a t-Hf0.5Zr0.5O2 (101) slab in vacuum (P42/nmc, 6 cation layers) (indexed on a 3.6 × 3.6 × 5.2 Å cell, Hf and Zr in alternate planes, bare, doped with 1 Ta for Hf and 1 N for O per 45 Å² cell, dopants in the outermost cation layer) was studied in one-shot HSE06 on r2SCAN+rVV10 orbitals and geometries (remark: not checked against measurements; the doped film is only metastable), where its dissolution energy of monoclinic TaON in the host, releasing monoclinic HfO2 equals 0.039 eV per Ta. The band of the rock of CH3 bonded to N (the higher in wavenumber of 2 such; 3 modes per cell) at the reacting site after the step N-H* + Hf(NMe2)4 → N-Hf(NMe2)3* + HNMe2 on β-Si3N4(0001) with 6.0 NH2 and 6.0 NH per nm² (1.5 nm² cell) was studied in r2SCAN+rVV10 (remark: the product may have lower forms), where its share of the assigned vibration in the band equals 70 %. Si–C bond breaking by OH⁻ ions in aqueous solution for Si(OH)3–CH2F, a cluster model of an unexposed or plasma-treated low-k dielectric film (3 additional explicit water molecules, 1 M etchant, associative mechanism) was studied in B3LYP-D4/C-PCM (remark: this method missed its lab check), where its free energy difference at 25 °C between the two points that fix the ωB97M-V barrier (upper minus lower) equals 128.9 kJ mol⁻¹. The band of the twist of NH2 bonded to two Hf (mixed with the wag of NH2 bonded to two Hf; 2 modes per cell) at the reacting site before the step N-H* + MoO2Cl2 → N-MoO2Cl* + HCl on monoclinic HfO2(001) after amination, bearing bridging NH2 at 3.8 nm⁻² and bridging OH at 3.8 nm⁻² (1.1 nm² supercell) was studied in r2SCAN+rVV10, where its share of the assigned vibration in the band equals 59 %. Within r2SCAN-D4//ωB97X-D3(BJ), the gas-phase dissociative ionization e⁻ + SeMe(NHtBu) → Se(NHtBu) + CH3⁺ + 2 e⁻ (remark: not checked against measurements) is found to have a reaction threshold energy from thermochemistry at 0 K of 12.19 eV. Within r2SCAN+rVV10, the reaction Si-O + HCl → Si-Cl + H-O of one molecule with one Si-O bond in normal-density amorphous SiO2 generated by bond switching (in the activated complex for reaction at Si in 4-fold O coordination, cleaving a typical 1.61 Å bond to O that links 2 Si at an angle of 146°) (remark: the glass is a bond-switching model; the attacked bond doesn't fully break) is found to have an imaginary normal-mode frequency with the remainder of the glass matrix immobilized of 99 1/cm, a leaving-group distance d(Si–O_lg) at the attacked Si of 1.79 angstrom, a distance of the molecule's chlorine atom from the attacked silicon atom of 2.47 angstrom, a separation of the migrating hydrogen from the molecule-derived chlorine of 1.70 angstrom and an O(leaving)–H(transferred) distance of 1.06 angstrom. Within transition-state theory on rev-vdW-DF2//r2SCAN+rVV10, the ligand transfer F* + SiHCl(CH3)2 → Cl* + SiHF(CH3)2, which hands Cl to a top Zr atom (originally bonded to 6 F) on ZrF4 in the amorphous phase (surface unit cell of 1.39 nm²) (remark: r2SCAN+rVV10 missed its lab check on barriers; one site of one small amorphous model) is found to have a common logarithm of the reaction frequency per free site in s⁻¹ at 150 °C, gas supplied at 1 Torr of -2.6, a common logarithm of the reaction frequency per free site in s⁻¹ at 250 °C, gas supplied at 1 Torr of -2.0, a common logarithm of the reaction frequency per free site in s⁻¹ at 350 °C, gas supplied at 1 Torr of -1.6, a base-10 logarithm of the forward rate constant in s⁻¹ at 150 °C, with the adsorbed state as the initial state of 3.7, a base-10 logarithm of the forward rate constant in s⁻¹ at 250 °C, with the adsorbed state as the initial state of 5.3 and a base-10 logarithm of the forward rate constant in s⁻¹ at 350 °C, with the adsorbed state as the initial state of 6.4. Within DFT-PBEsol, the band of the Si-O stretch of OH bonded to Si (the lower in wavenumber of 2 such; 10 modes per cell) at the reacting site before the step O-H* + HfCl4 → O-HfCl3* + HCl on fully OH-covered Si-face 4H-SiC(0001) surface (one OH on each surface Si) (1.0 nm² supercell) (remark: not checked against measurements; an idealized termination) is found to have an out-of-plane IR intensity per cell of 0.6 km/mol. Within rev-vdW-DF2//r2SCAN+rVV10, the clean Rh(111) surface after uptake of 16.1 O atoms/nm² (surface unit cell of 0.75 nm²) (remark: r2SCAN+rVV10 missed its lab check on level shifts; r2SCAN+rVV10's magnetism here may be an artefact) is found to have a work function Φ of 6.61 eV and a change in surface work function compared with the surface before modification of 1.17 eV. Na on Ga's site in β-Ga2O3 (space group C2/m) (on the Ga site with 6 O neighbours at a mean 2.00 Å, net spin 1 μB at charge +1 and 0 μB at charge 0) was studied in HISS (remark: such barriers missed their lab check, and real ones can be far lower), where its classical electron trapping barrier from configuration-coordinate potential energy curves, defect charge +1 before capture equals 0.96 eV and its Marcus barrier for conduction-band electron capture by the +1 charge state equals 0.99 eV. Within PBEsol ΔSCF on r2SCAN+rVV10 geometries, a surface Si atom (bonded to F and 2 Si, and to C of the adsorbate; 1.4 Å below the adsorbate-free surface's top heavy atom; one of 2 alike) beside reacted CF2 (inserted into a surface Si-Si bond) on Si(100)-(2×1), with one F on each dimer atom (coverage 0.85 per nm²) (remark: other products may be lower) is found to have a Si 2p3/2 core-level binding energy (CLBE, from the surface's pre-adsorption vacuum level, aligned to one measured peak) of 106.80 eV and a Si 2p3/2 chemical shift referenced to the substrate's own Si 2p3/2 line of 1.17 eV. Within DFT-r2SCAN, an In atom (bonded to 5 O at 2.07 to 2.30 Å) (the highest in coupling of 3 such) in amorphous In-Ga-Zn oxide (In:Ga:Zn = 3:2:1) (defect-free, quenched sample 3) (remark: such values missed their lab check, which had only other elements; a learned potential made the glass) is found to have a quadrupole coupling constant C_Q of ¹¹⁵In of 247 MHz and an EFG asymmetry parameter η of 0.39. The point defect Ta(Hf) in ordered Hf0.5Zr0.5O2 (space group Pc) (M_tot = 1 μ_B at q = 0, M_tot = 2 μ_B at q = -1) was studied in HISS (remark: the host also self-traps holes; such values missed their lab check), where its vertical emission energy for radiative hole capture at charge state -1 equals 4.80 eV. Within rev-vdW-DF2//r2SCAN+rVV10, the reaction O(g) → O(surface) on initially bare Ir(100), after adsorbing 0.9 O per nm² (1.18 nm² cell) (remark: r2SCAN+rVV10 missed its lab check) is found to have a mean ΔE_rxn from zero up to this coverage of -5.14 eV. Within harmonic transition-state theory on rev-vdW-DF2, the reaction ScCp2Cl* → ScCp2* + Cl* on Al/Sc-terminated Al3Sc(111) precovered with 10.3 Sc per nm² (2.03 nm² surface supercell) (remark: this method missed its lab check on clean surfaces' barriers; the program warned about an electronic state; may be too fast, as any rise to the separated fragments isn't counted) is found to have a log₁₀ of the surface reaction probability per collision from the gas phase at 300 °C of 0.0. Cl(ads) on CoSi(100) with Co/Si termination and 15.4 H(ads) per nm² already present (1.17 nm² surface supercell) was studied in rev-vdW-DF2, where its q_ads (Bader) equals -0.64 e, its change in work function due to adsorption equals 0.09 eV and its highest adsorbate normal-mode frequency (harmonic approximation) equals 245 1/cm. a bilayer of SnSSe (Se-Sn-S from the bottom) on GaSe midway between AbbA BaC and AbbA CbA stacking (sites lettered from the bottom, anions in capitals, strained to a common lattice) was studied in r2SCAN+rVV10 (remark: not checked against measurements), where its stacking energy relative to AbbA BaC equals 14.63 meV per unit cell, its interlayer spacing d (between the facing atomic planes) equals 3.367 angstrom and its Δφ (electrostatic potential in vacuum, above minus below) equals -344.1 mV. Within binary-encounter-Bethe (BEB) theory on G0W0 levels//ωB97X-D3(BJ), gaseous CaMe2 (name: dimethylcalcium) (remark: not checked against measurements) is found to have an electron-impact ionization rate constant (Maxwellian EEDF, Te = 2 eV) of 1.1e-15 m³/s, an electron-impact ionization rate constant (Maxwellian EEDF, Te = 3 eV) of 6e-15 m³/s, an electron-impact ionization rate constant (Maxwellian EEDF, Te = 5 eV) of 2.8e-14 m³/s and an electron-impact ionization rate constant (Maxwellian EEDF, Te = 10 eV) of 1.1e-13 m³/s. Within DFT-HSE06, Br on F's site in α-AlF3 (space group R-3c) is found to have a shortest Br–Al bond length, q = 0 of 2.28 angstrom and a magnitude of the Br displacement from its lattice site for defect charge 0 of 0.75 angstrom. Within rev-vdW-DF2, the elementary step *CH3CH2CH3 → *CH3CHCH3 + *H on the Ni/Si-terminated (010) facet of NiSi in the cell setting with b < a < c (remark: this method missed its lab check) is found to have a forward activation barrier from the adsorbed reactant of 1.19 eV and a transition-state energy relative to the gas-phase reactant of 0.88 eV. Within ωB97X-D3(BJ), gaseous Co(acac)(C4H6)⁺ (quartet, cation of: (acetylacetonato)(butadiene)cobalt) (remark: a ground state's spin is unsure) is found to have a minimum Co–O distance between central atom and ligand of 1.854 angstrom, a longest Co–O distance from the central atom to a ligand of 1.876 angstrom, a minimum Co–C distance between central atom and ligand of 2.290 angstrom, a longest Co–C distance from the central atom to a ligand of 2.442 angstrom, a smallest C4H6-Co-O angle of 120 degrees and a largest C4H6-Co-O angle of 141 degrees. Within RPBE on rescaled r2SCAN geometries, the Ni_Cu-C_i pair in cubic copper (space group Fm-3m) (108-site cell, d_pair = 1.78 Å, 4 host neighbors in common, CN(C–Cu) = 5) (remark: not checked against measurements) is found to have a binding energy Eb (positive values indicate an attractive interaction) of 0.489 eV. Within r2SCAN on HSE06 geometries, the V(O)–V(O) center in zircon (ZrSiO4) (charge +1, spin 1/2, about C2v symmetry, nucleus: Zr with 6 O at 2.11 to 2.23 Å, 2.95 Å from the atom with the most spin) (remark: hardly checked against measurements for such a metal; the orbital term is left out, and may be large; the isotropic part lacks core polarization; in a test radical the isotropic part was over 25% off the all-electron value) is found to have a ⁹¹Zr anisotropic hyperfine coupling constant b (A∥ = a + 2b) of -4.02 MHz. a short-circuited TiN(111)/Al0.67Sc0.33N(0001)/TiN(111) capacitor with a wurtzite film and Ti-terminated electrodes (8 cation planes thick, ordered alloy with zigzag chains of the rarer cation, rock-salt TiN strained to fit the film, abrupt single-domain model, with Al in place of all the outermost cations at its top interface, polarized away from the top interface) was studied in LDA on r2SCAN+rVV10 geometries (remark: not checked against measurements; the electrode is strained by up to 5.6%), where its change in electron barrier height at the top interface relative to the stoichiometric interface equals -0.08 eV.